cleavage of the Si–O bond by H3PO4 in water for the SiF3-OSi(OSiH3)3 cluster model of SiO2, 3 extra explicit H2O, [etchant] = 1 M, associative pathway by r²SCAN-D4/SMD//B3LYP-D4 (remark: this method missed its lab check) -> Gibbs free energy barrier at 25 °C (largest rise from the reactants or any preceding minimum) 43.0 kJ/mol, log10 of the reaction rate per bond in 1/s from the Eyring equation at 25 °C with 1 M etchant 5.3
a-Si2N2O surface with 1.7 NH2 nm⁻², 3.4 OH nm⁻² and 3.4 NH nm⁻², reaction O-H* + SiHCl3 → O-SiHCl2* + HCl, 1.18 nm² supercell by r²SCAN+rVV10 (remark: its edge-sharing tetrahedra may be unusually reactive; one patch of a glass that a learned potential made; the slab has a lower form) -> d(Si–O) of the new bond in the product 1.60 Å
tetragonal (P42/nmc) ZrO2 doped with 6.25 at.% Ge (cation basis), on a (001) polar-phase template at +1% epitaxial strain, in its own energetically favored orientation, one Zr30Ge2O64 quasirandom configuration by DFT (r2SCAN) (remark: not checked against measurements; the tetragonal cell is distorted, and is tetragonal only on average) -> average ion-clamped dielectric constant ε_∞ 4.91
gas-phase negative ion formation via e⁻ + TaI2 → TaI⁻ + I by r²SCAN-D4//ωB97X-D3(BJ) (remark: not checked against measurements; includes a large, rough spin-orbit shift; a ground state's spin is unsure) -> thermochemical threshold at 0 K 2.45 eV
amorphous In-Ga-Zn-O (In:Ga:Zn = 5:1:3), In atom (neighbours O at 2.09, 2.18, 2.27, 2.28 and 2.40 Å; H at 1.78 Å; nearest metal Zn at 2.92 Å; 1.78 Å from the defect) at interstitial H (charge -1; as H on metal; nearest metals In at 1.8 Å, Zn at 1.9 Å, In at 2.7 Å, Zn at 2.8 Å and Zn at 3.6 Å) by r²SCAN ΔSCF (remark: not checked against measurements; a learned potential made the glass; usually not the lowest form at this charge; without the cell's charged background, about 0.2 eV higher per unit of positive charge) -> In 3d chemical shift in binding energy, referenced to the average of all In sites in the defect-free film -0.49 eV
(2×1)-reconstructed Si(100) with OH/H-capped dimers (one of each per dimer), every OH on the same side of the row, etch step (*Si)2(*SiH)Si(OH) + HF(g) + H2O(g) → (*Si)2(*SiH)SiF + H2O(g) + H2O(g) (HF replacing OH, with H2O as the proton's relay), 1.18 nm² surface cell by RPBE//r²SCAN+rVV10 (remark: not checked against measurements) -> pre-reaction coadsorption energy of both molecules, negative when bound -0.72 eV, overall reaction energy, separated reactants to separated products -0.39 eV, reaction energy before product desorption, relative to the separated reactants -0.49 eV, desorption energy (E_des) of both product molecules 0.10 eV
C49 ZrSi2 by DFT (PBEsol) (remark: not checked against measurements) -> spin-summed Fermi surface area 12.4 Å⁻², mean Fermi velocity v_F 6.53 ×10⁵ m/s, density of states at the Fermi level 0.209 states/(eV atom)
amorphous In-Ga-Zn oxide (In:Ga:Zn = 1:2:1), O atom (neighbours Ga at 1.91 Å (which has 5 O), Ga at 1.94 Å (4 O), Zn at 2.04 Å (4 O), In at 2.14 Å (6 O)), defect-free, quenched sample 4, 1 eV broadening, energy scale calibrated to ZnO's measured peak by r²SCAN with a full core hole (remark: such values missed their lab check; a learned potential made the glass) -> O K-edge XANES onset energy at σ = 0.25 Mb 533.02 eV, spectral centroid E_c of the oxygen K-edge absorption in the range 528 to 548 eV 538.84 eV, X-ray absorption peak energy E_p (O K edge, 1st of 3 peaks) 534.7 eV, energy of the 2nd of 3 peaks in the O K-edge XANES 543.0 eV, position of the 3rd of 3 oxygen K-edge X-ray absorption peaks 546.3 eV
the reaction Ru(acac)2(CO)2* → Ru(CH3C(O)CHC(CH2)O)(acac)(CO)2* + H* on Ru(0001) precovered with 15.7 Si per nm², 1.59 nm² cell, acac: acetylacetonate by r²SCAN+rVV10//rev-vdW-DF2 (remark: the same calculation in rev-vdW-DF2 missed its lab check on clean surfaces' barriers; an adsorbed state may be short-lived; the search may have missed a lower arrangement of the layer; the barrier may be too low, as DFT didn't follow the whole path) -> reverse activation energy relative to the separately adsorbed products 3.61 eV
layered hexagonal (held flat) Al0.67Sc0.33N with Ge on 18.8% of the cation sites and compensating vacancies on 6.25% of the cation sites, stress-free, one quasi-random Al20Sc16Ge9N48 cell by DFT (PBEsol) (remark: not checked against measurements) -> energy above the wurtzite phase 88.0 meV per formula unit
pseudomorphic Nb overlayer on Mg(0001) by r²SCAN+rVV10 -> minor principal misfit strain against its own bcc (110) (+ tensile, − compressive) -3.5 %, ε_1 relative to its own bcc (110) (principal misfit strains ε_1 ≥ ε_2, tension positive) 18.1 %, lattice mismatch strain of the film against fcc (111) at the same volume per atom (positive if the film is stretched) 8.3 %
amorphous In-Ga-Zn-O (In:Ga:Zn = 3:1:2), O atom (bonded to 2 In and 1 Ga at 1.86 to 2.07 Å), defect-free, melt-quenched sample 5 by LAK on r²SCAN geometries (remark: such values missed their lab check; a learned potential made the glass) -> ¹⁷O C_Q 4.36 MHz
C dangling bond (backed by three Si, a C adatom over a second-layer C) near the interface of nitrided SiO2 on the polar faces of 4H-SiC, 0.4 Å into the amorphous SiO2 from interface 1, the Si face, (0001), of 4H-SiC against nitrided SiO2 by hybrid DFT (HSE06) (remark: one site in one model; this method missed its lab check) -> effective U for charge state 0 0.66 eV
amorphous Si3N4 with 4.3 F and 4.3 NH per nm², surface N atom (bonded to 3 Si; 2.1 Å below the surface's top heavy atom; one of 11 alike) by r²SCAN+rVV10 (remark: one small patch, and a learned potential made the glass; the surface is metastable, as it has a lower form) -> minimum N–Si bond length 1.73 Å, maximum N–Si bond length 1.74 Å
gaseous Ta(OH)4⁺, singlet, cation of: tetrahydroxotantalum by ωB97X-D3(BJ) -> distance from central Ta to ligand O 1.829 Å, smallest O–Ta–O valence angle 109 °, maximum O–Ta–O valence angle 110 °
the gas-phase reaction ReO3(OiPr) → ReO3(OH) + propene by ωB97M(2)//PBE0-D3(BJ) (remark: not checked against measurements) -> ΔH_rxn at 298 K 88.0 kJ/mol
clean α-Al2O3(0001) slab, surface Al atom (bonded to 5 O; 1.4 Å below the adsorbate-free surface's top heavy atom) beside reacted Ta(NMe2)5 (split into C8H24N4Ta (on Al and O) and C2H6N (on Al)), adsorbed at a surface density of 0.73 × 10¹⁴ per cm² by r²SCAN+rVV10 (remark: other products may be lower) -> minimum Al–O bond length 1.82 Å, maximum Al–O bond length 1.92 Å
bare Mo(110), O atom (bonded to C, and to Mo of the surface) of intact adsorbed tricarbonyl(2,3-dimethylbutadiene)ruthenium, coverage 0.89 per nm² by PBEsol ΔSCF on r²SCAN+rVV10 geometries (remark: its lab check passed, but had no case like this; at best metastable, as a reacted form is lower) -> O 1s binding energy (referenced to the Fermi level, calibrated to one measured line) 530.93 eV
a 2-atom Ag cluster on bare TiC(100), lowest flat-lying form by r²SCAN+rVV10 -> r_min(Ag-Ag) within the cluster 2.69 Å, minimum distance to surface C atoms 2.16 Å, q_B(cluster) 0.09 e, μ_spin(cluster), Hirshfeld 0.6 μ_B, adhesion energy of the cluster to the support, without cluster relaxation energy (positive = attractive) 2.44 eV
aqueous cleavage of the Si-O bond of Si(OSi(OH)3)(OH)2-OSi(OH)3 (a cluster model of SiO2) by acid hydrolysis with H3O⁺, 3 extra explicit H2O, [etchant] = 1 M, associative pathway by LC-ωPBE-D3(BJ)/SMD//B3LYP-D4 (remark: this method missed its lab check; probably too high, as the hydronium must stay beside the bond) -> ΔG_RC relative to isolated reactants (T = 25 °C) 24.4 kJ/mol, free energy of the Si–O bond-forming transition state TS1 relative to the isolated reactants at 25 °C 80.6 kJ/mol, Gibbs free energy change for forming the intermediate adduct from the separated reactants at 25 °C 74.7 kJ/mol, ΔG_TS2 (Si-O breaking + 2 H transfers, T = 25 °C, relative to the free reactants) 85.0 kJ/mol, ΔG of the product complex vs. separated reactants (25 °C) 53.9 kJ/mol
NH3 adsorbed on Ir(111) precovered with 1.2 (EtCp) per nm², 1.61 nm² cell by rev-vdW-DF2 (remark: this method missed its lab check on clean surfaces) -> adsorption energy (negative values indicate binding) -1.04 eV
Zr2Si (I4/mcm), 0.2 at.% excess Zr by RPBE + dilute-defect thermodynamics (remark: the same calculation in r2SCAN missed its lab check on diffusion in compounds) -> effective activation energy of Si vacancy diffusion along the c axis at 300 °C (formation + migration) 1.78 eV, effective activation energy of Zr vacancy diffusion along the c axis at 300 °C (formation + migration) 6.09 eV, effective activation energy for diffusion along c via the Zr antisite-vacancy pair at 300 °C (formation + migration) 1.96 eV, Q_eff for c-axis diffusion via divacancies at 300 °C, E_f + E_m 5.13 eV, effective diffusion activation energy, interstitial Si, c direction, 300 °C, including formation and migration contributions 6.17 eV, effective diffusion activation energy, interstitial Zr, c direction, 300 °C, including formation and migration contributions 5.52 eV
α-cristobalite SiO2(101) with 4.9 single silanols per nm², etch step (*O)2ZrF2 + HF(g) + H2O(g) → (*O)ZrF3···*OH + H2O(g) (HF adding across the Zr-O back bond, with H2O as the proton's relay; once the site has reacted with 1 HF; Zr in place of the reacting Si atom; the site also has a dative bond to *OH), 1.63 nm² cell by RPBE//r²SCAN+rVV10 (remark: not checked against measurements; a lower adsorbed state, with the proton already passed, may exist) -> ΔE_ads of the co-adsorbed reactant pair (negative if favorable) -0.85 eV
Ruddlesden-Popper form of Ca2ZrO4, (001) film, in-plane strain ε_xx = ε_yy = 0%, space group Pbca, ideal RP cell frame with a ≤ b by DFT-LDA (remark: the same calculation in PBEsol on the r2SCAN+rVV10 structure missed its lab check) -> optical dielectric constant along the a axis 4.23, high-frequency dielectric constant along b 4.23, ε_∞ along c 4.11
a-SiCN:H (39 at.% H, Si36N22C28H54), reaction Si-C + HF → Si-F + H-C of one molecule with one Si-C bond, prior to cleavage of a single 1.92 Å Si–C bond chosen for a low-lying transition state, molecule next to it, target Si bearing 2 N and 2 C, departing C bearing 1 H and 3 Si at 93°, 102° and 146° to that bond by r²SCAN+rVV10 (remark: the glass is a bond-switching model) -> attacked-Si Bader charge 2.87 e, leaving C Bader charge -2.12 e, QTAIM charge of the molecule's F atom -0.79 e, QTAIM charge of the transferred H atom 0.71 e
Sn in place of one Ni atom 3.3 Å below the Ni/Si-terminated NiSi(010) surface, axes b < a < c by r²SCAN+rVV10 on rescaled rev-vdW-DF2 geometries (remark: the same calculation in rev-vdW-DF2 missed its lab check on pure metals; metastable, as a structure with a displaced host atom lies over 1 eV lower) -> substitution energy (Sn taken from solid α-Sn, Ni returned to ferromagnetic solid Ni) 4.03 eV, seg. energy (ref. like site at depth 5.0 Å, negative favors this site) -0.18 eV
As DB with one Al, one Ga and one In back bond near the Al2O3/As-terminated In0.5Ga0.5As(001) interface, 1.0 Å into the In0.5Ga0.5As from interface 2, the lower As-terminated (001) face of In0.5Ga0.5As against Al2O3, total charge 0, reaction: As-H + H′2 → As-H′ + HH′ by HISS (remark: one path at one site in one model; an end point may not be fully relaxed; not checked against measurements) -> relative energy of the initial configuration (zero: neutral passivated defect alone + gaseous H2) 0.28 eV
zinc-blende GaAs (F-43m), interstitial F, charge -1, no free-carrier scattering by HSE06 (partly with r²SCAN force constants) + T-matrix and Boltzmann transport (remark: the same calculation in r2SCAN missed its lab check on dopants that give free carriers; the defect's scattering is probably a little low) -> critical defect concentration for a 10% drop in κ_L at 300 K 7.6e+18 cm^-3, critical defect concentration for a 50% drop in κ_L at 300 K 1.4e+20 cm^-3
amorphous InGaZnO4, O atom (bonded to 1 In, 2 Ga and 1 Zn; 2.63 Å from the defect) at an O vacancy (charge 0; the missing O was bonded to 2 In and 1 Ga; nearest metals In at 1.4 Å, Ga at 1.7 Å, In at 2.2 Å, Ga at 3.7 Å and Ga at 3.7 Å) by LAK on r²SCAN geometries (remark: such values missed their lab check; a learned potential made the glass) -> ¹⁷O C_Q -3.93 MHz
gaseous SnClBr2⁺, singlet, cation of: dibromochlorotin by ωB97X-D3(BJ) -> vibrational zero-point energy 0.084 eV
amorphous indium gallium oxide with an atomic In:Ga ratio of 1:2, O atom (bonded to 2 In and 1 Ga at 1.88 to 2.13 Å), defect-free, melt-quenched sample 2 by HSE06 on r²SCAN geometries (remark: such values missed their lab check; a learned potential made the glass) -> ¹⁷O C_Q 5.11 MHz
zincite (ZnO), Sn_Zn-Sn_Zn, charge +2, atom: O with 2 Zn at 1.99 to 2.01 Å and 2 Sn at 2.15 Å, 2.1 Å from the defect by HSE06 ΔSCF on r²SCAN geometries (remark: such values missed their lab check) -> ΔE_B(O 1s) relative to the perfect crystal 0.81 eV